DFT results

tetragonal As₂CaCo₂ (space group I4/mmm, #139)
functional: LDA
magnetic moment per atom: 0.25 Bohr magnetons per atom